According to rev-vdW-DF2//PBE0-D3(BJ), the gas-phase reaction Al(CH3)F2 → AlF2 + CH3 (remark: not checked against measurements) has a reaction enthalpy at 298 K of 335.4 kJ/mol.

At the r²SCAN+rVV10//rev-vdW-DF2 level, the reaction Mo(C$_2$H$_5$)I$_3$* + H* → MoI$_3$* + C$_2$H$_6$* on the Mo(110) surface (remark: the same calculation in rev-vdW-DF2 missed its lab check; further bonds break past the saddle) shows a reaction barrier referenced to the separately adsorbed reactants of 0.94 eV.

According to PBEsol ΔSCF on r²SCAN+rVV10 geometries, a C atom (bonded to 3 H and Si; C-Si 1.85 Å) of intact adsorbed SiMe2(NMe2)2 on bare α-Al2O3(0001) (coverage 0.73 per nm²) (remark: its lab check passed, but had no case like this; at best metastable, as a reacted form is lower) has a BE(C 1s) relative to E$_{vac}$ of the surface prior to adsorption (single-line experimental calibration) of 289.65 eV.

According to RPBE on rescaled r²SCAN geometries, an isolated [0001] nanowire with a diameter of 1.07 nm, made of tantalum nitride (TaN) [P$\bar{6}$m2] (modeled as a periodic Ta$_{12}$N$_{12}$ cell of 24 atoms) (remark: this method missed its lab check on elements' work functions) has a work function Φ of 4.52 eV.

At the scalar-relativistic r²SCAN level, an isolated neutral Sc–Zn atom pair (lowest-energy spin-unrestricted solution found) shows a ⟨S²⟩ at 0.5 Å of 0.76, a ⟨S²⟩ at 0.6 Å of 3.77, a ⟨S²⟩ at 0.7 Å of 3.77, a ⟨S²⟩ at 0.8 Å of 3.77, a ⟨S²⟩ at 0.9 Å of 3.77 and a ⟨S²⟩ at 1 Å of 3.77.

According to LAK on r²SCAN geometries, a Ga atom (bonded to 4 O; 2.94 Å from the defect) at interstitial H (charge -1; as a hydroxyl; nearest metals Zn at 2.3 Å, Ga at 2.5 Å, Zn at 2.8 Å, Ga at 2.9 Å and Ga at 3.2 Å) in amorphous InGaZnO4 (remark: such values missed their lab check; a learned potential made the glass; it may ionize in a larger cell; metals trap two of the electrons, and in HSE06 such forms are almost never as stable as charge +1; includes a lasting rearrangement of the glass) has a ⁷¹Ga QCC (C_Q) of -13.5 MHz.

At the a collision-limit estimate on ωB97M(2)//PBE0-D3(BJ) with Lindemann falloff level, the gas-phase reaction Ni(tmeda)Cl2 → Ni(tmeda)Cl + Cl (tmeda: tetramethylethylenediamine) (remark: not checked against measurements; far from the other functionals) shows an upper bound on the rate constant as log10(k/s⁻¹), 300 °C, 100 Pa N$_2$ of -11.4.

At the ωB97M-V//PBE0-D3(BJ) level, the gas-phase reaction YCp2(OiPr) → YCp2 + OiPr (remark: not checked against measurements) shows a bond-breaking enthalpy at 298 K of 491.5 kJ/mol, a ΔG (298 K, 1 bar) of 439 kJ/mol, a ΔG (500 K, 1 bar) of 401 kJ/mol and a ΔG (700 K, 1 bar) of 362 kJ/mol.

According to one-shot HSE06 on r²SCAN+rVV10 orbitals and geometries, a free-standing (112) film of 8 cation layers cut from tetragonal (P42/nmc) HfO2 (indexed on a 3.6 × 3.6 × 5.2 Å cell, with 3 × (O replaced by 2 F) on each face per 36 Å² cell) (remark: not checked against measurements; the film left that phase as it relaxed, and what it became depends on the search; the k-mesh can miss a band edge) has an ionisation potential averaged over the two faces of 10.64 eV, a depth of the conduction band minimum below the vacuum level, averaged over both faces of 4.04 eV and a calculated electronic band gap (counting any surface states) of 6.61 eV.

According to rev-vdW-DF2//r²SCAN+rVV10, the reaction MoO2Cl2 → MoO2Cl* + Cl* at a full inhibitor layer of 1-hexyne (bound by BuCCH → C6H9* + ½ H2; 5.6 per nm²) on bare TiN(100) surface (1.78 nm² periodic slab model) (remark: not checked against measurements) has an E(adsorbed products) − E(separated reactants) of -2.21 eV.

At the rev-vdW-DF2 level, the band of the symmetric C-H stretch of CH3 bonded to N (one mode per cell) at the reacting site after the step Si-H* + Hf(NEtMe)4 → Si-NEtMe* + HfH(NEtMe)3 on H-terminated Si(100)-(2×1) (one H per dimer atom) (slab model with a cell area of 1.2 nm²) (remark: not checked against measurements; the product may have lower forms) shows an out-of-plane IR intensity per cell of 14 km/mol.

According to DFT (r2SCAN), the Ge$_{Si}$-H$_{i}$ associate in α-quartz silica (defect charge -1, C1 point symmetry) (remark: the structure may be metastable in r2SCAN) has a d(H–O) at the defect of 0.984 Å, a H···O distance from the defect H atom to the nearest acceptor it points toward of 1.634 Å and a total spin magnetic moment of 0 μB.

At the PBEsol on HSE06 geometries level, Al on Ti's site in tetragonal SrTiO3 [I4/mcm] (charge +1, spin 1, about C1 symmetry, nucleus: Sr with 12 O at 2.66 to 2.86 Å, 2.84 Å from the atom with the most spin) (remark: some of the distortion may be the host's own) shows a ⁸⁷Sr quadrupole coupling e²Qq/h of 11.2 MHz and a N↑ − N↓ in the atom's Voronoi cell of -0.003 electrons.

At the transition-state theory on optB88-vdW//r²SCAN+rVV10 level, bis(ethylcyclopentadienyl)ruthenium adsorbed on a full inhibitor layer of acetic acid (bound by AcOH → C2H3O2* + ½ H2; 7.6 per nm²) on clean (0001) surface of ruthenium (1.57 nm² periodic slab model) (remark: not checked against measurements; with estimated vibrations) shows a log10 of the rate constant for non-dissociative desorption in s⁻¹ at 150 °C of 12.0.

According to optB88-vdW//rev-vdW-DF2, HCHO on the mixed hafnium/nitrogen-terminated HfN (100) surface (remark: the same calculation in rev-vdW-DF2 missed its lab check; the program warned about an electronic state) has an E$_{ads}$ (negative if bound) of -2.55 eV and a formation energy taking CH$_4$(g), H$_2$O(g) and H$_2$(g) as reference states of -0.28 eV.

At the RPBE on rescaled r²SCAN geometries level, a suspended (111)-oriented film, 0.44 nm in thickness, of rhodium (Rh) [Fm$\bar{3}$m] (2 monolayers) (remark: the relaxation wasn't fully converged) shows an electronic density of states at the Fermi energy, N(E$_F$) of 1.88 states/(eV atom).

At the BEEF-vdW on rev-vdW-DF2 geometries level, an ordered monolayer of the carboxylic acid C3H6O2 (R-COOH → RCOO* + H*, R = ethyl, H* on a surface anion) on unmodified WO$_3$(001) in the monoclinic phase (1-molecule cell, 1.84 molecules/nm²) (remark: this kind of calculation missed its lab check; such changes were mostly too negative; protons moved, so the layer isn't quite the equation's product) shows a work function shift relative to the uncoated surface, from the vacuum potential step in the absence of band bending of -1.42 eV.

At the ωB97X-D3(BJ) level, gaseous TaCl(OMe)⁻ (triplet, anion of: chloro(methoxo)tantalum) (remark: a ground state's spin is unsure) shows a Hirshfeld atomic charge of Ta of -0.33 e, a Hirshfeld atomic charge of Cl of -0.37 e, a total Hirshfeld charge of the OCH₃ ligand of -0.30 e, a Hirshfeld ρ$_s$(Ta) of 2.00, a Hirshfeld ρ$_s$(Cl) of 0.01 and an integrated spin density on the MeO moiety (Hirshfeld partitioning) of -0.01.

According to PBE0-D3(BJ)//ωB97X-D3(BJ), the gas-phase reaction MoO2Br2 + Si(NH2)3 → MoO2Br + SiBr(NH2)3 (second reactant: a molecular model of a K centre, which is a threefold Si with an unpaired electron; surface modeled: silicon nitride) (remark: not checked against measurements; the pair has a much lower bound form, so the molecule may stay on the site instead) has an enthalpy of reaction at 298 K of -67.7 kJ/mol.

At the r²SCAN+rVV10 level, a surface Cu atom (bonded to 9 Cu, and to Cl of the adsorbate; 0.1 Å above the adsorbate-free surface's top heavy atom; one of 4 alike) beside reacted Al2Cl6 (split into Al2Cl5 (on Cu) and Cl (on Cu)) on bare Cu(111) (coverage 1.14 per nm²) (remark: other products may be lower) shows a shortest Cu-Cu bond distance of 2.49 Å, a longest Cu-Cu bond distance of 2.58 Å and a Cu–Cl bond length to the adsorbate of 2.69 Å.

According to ωB97M-V//ωB97X-D3(BJ), the gas-phase dissociation SnMe2(NMe2)⁺ → SnMe2⁺ + NMe2 (remark: not checked against measurements) has an energy change on dissociation at 0 K of 3.19 eV.

At the rev-vdW-DF2 level, cyclo[C(CH2CH3)CH2CH2CHCH] adsorbed on Si-terminated NiSi2(111) shows a shortest interfacial C–Si bond, adsorbate C to surface Si of 1.94 Å and a longest C-C bond length in the adsorbate of 1.55 Å.

At the transition-state theory on rev-vdW-DF2 on r²SCAN+rVV10 geometries level, one NO molecule in hydrogenated amorphous silicon carbide (SiC:H) with 42% H (modelled as Si40C44H60) (remark: not checked against measurements; the glass is a bond-switching model; the search can miss sites where the gas takes an electron or reacts; for the intact gas, which may also react with the glass; uncertain by an order of magnitude or more; a real film may be far more permeable; in some cells the gas is partly an ion, which semilocal DFT favours, or the barrier is only a lower bound for its path, or a lower path may be missing, or what the saddle joins is unconfirmed, or the top is approximate, as no saddle converged) shows a decadic logarithm of the gas permeability coefficient in mol/(m s Pa), low-concentration limit, 25 °C, median of 5 model cells of -37.6, a decadic logarithm of the gas permeability coefficient in mol/(m s Pa), low-concentration limit, 200 °C, median of 5 model cells of -29.6 and a decadic logarithm of the gas permeability coefficient in mol/(m s Pa), low-concentration limit, 400 °C, median of 5 model cells of -25.5.

At the r²SCAN + T-matrix and Boltzmann transport level, Fe on In's site in zinc-blende InP [F-43m] (neutral, 5 unpaired electrons, 1e20 defects/cm³) (remark: this method missed its lab check; leaves out scattering by the defect's spin or reorientation) shows a phononic thermal conductivity k$_{ph}$ at 200 K of 51.5 W/(m K), a phononic thermal conductivity k$_{ph}$ at 400 K of 27.6 W/(m K) and a phononic thermal conductivity k$_{ph}$ at 600 K of 17.9 W/(m K).

According to hybrid DFT (HSE06), P on Ti's site in Pb2ZrTiO6 [R3m] (remark: this method missed its lab check) has a highest stable charge q of 1 e and a lowest value of q among the stable charge states of -1 e.

At the optB86b-vdW on r²SCAN geometries level, the Ru$_{Ti}$ defect in titanium disilicide (TiSi$_2$) [Fddd] (remark: not checked against measurements) shows a Ru impurity formation energy, referenced to bulk Ru and bulk Ti of 0.48 eV.

At the DFT (r2SCAN) level, an O atom (bonded to 1 In and 2 Zn; 3.36 Å from the defect) at interstitial H (charge +1; as a hydroxyl; nearest metals Zn at 2.5 Å, Zn at 2.5 Å, Zn at 2.5 Å, Ga at 3.2 Å and Ga at 3.2 Å) in amorphous 1:2:1 indium-gallium-zinc oxide (remark: not checked against measurements; a learned potential made the glass; without the cell's charged background, about 0.2 eV higher per unit of positive charge; with the core hole its sign may differ) shows an initial-state ΔBE(O 1s) vs. the O mean in the defect-free film of -0.64 eV and an O 1s binding energy shift without final-state effects, relative to the same atom in the absence of the defect of 0.09 eV.

At the HSE06 on r²SCAN geometries level, a Ga atom (bonded to 4 O; 3.78 Å from the defect) at an O vacancy (charge 0; the missing O was bonded to 1 In and 2 Ga; nearest metals Ga at 1.5 Å, Ga at 1.6 Å, In at 2.3 Å, In at 3.5 Å and Ga at 3.6 Å) in amorphous In-Ga oxide (In:Ga = 1:1) (remark: such values missed their lab check; a learned potential made the glass; includes a lasting rearrangement of the glass) shows a ⁷¹Ga QCC (C_Q) of 26.0 MHz.

At the LC-ωPBE-D3(BJ)/SMD//B3LYP-D4 level, H$_3$PO$_4$-promoted hydrolytic cleavage of the Si–O bond of Si(OSiH$_3$)$_2$(NH$_2$)-OSiH$_3$ (a cluster representing silicon oxynitride) in water (associative attack at 1 molar etchant, with 3 more water molecules included explicitly) (remark: this method missed its lab check; the change with temperature is unreliable) shows a lg(k/s⁻¹) per bond from Eyring theory at 80 °C and c(etchant) = 1 mol/L of 7.0 and a lg(k/s⁻¹) per bond from Eyring theory at 160 °C and c(etchant) = 1 mol/L of 6.1.

At the r²SCAN + Boltzmann transport with a constant mean free path level, CoBe$_{12}$ [I4/mmm] (geometry optimized at the r²SCAN level) (remark: this method missed its lab check) shows a single-band carrier concentration at 295 K from the absolute value of the mean R$_H$ of 3.31 ×10²² cm⁻³ and a Hall mobility μ$_H$ at 295 K per nanometer of mean free path of 0.952 cm² V⁻¹ s⁻¹.

According to DFT (r2SCAN), HfO$_2$:Sc (Pca2₁, 6.25% cation-site substitution, 1.56% of O sites vacant for charge balance) ((001) film, -3% biaxial strain, Hf$_{30}$Sc$_2$O$_{63}$ SQS cell, single domain, axis 1 = long axis, axis 3 ∥ P (fluorite reference)) (remark: not checked against measurements) has an elastic constant C$_{11}$ of 478 GPa, an elastic constant C$_{22}$ of 417 GPa, an elastic constant C$_{33}$ of 452 GPa, an elastic constant C$_{23}$ of 166 GPa, an elastic constant C$_{13}$ of 150 GPa and an elastic constant C$_{12}$ of 220 GPa.

At the DFT (PBEsol) level, rutile-type SnO$_2$ (stress-free, space group P42/mnm, the ideal rutile cell's axes a ≤ b, single domain at 0 K and fixed strain) (remark: the same calculation in r2SCAN+rVV10 missed its lab check; the gap is narrow, which makes responses unsure) shows a differential permittivity along b averaged over fields from −1 to +1 MV/cm of 13.6, a P(1 MV/cm) − P(0) along b of 1.11 μC/cm² and a dielectric energy density at an applied field of 1 MV/cm in the b direction of 0.56 J/cm³.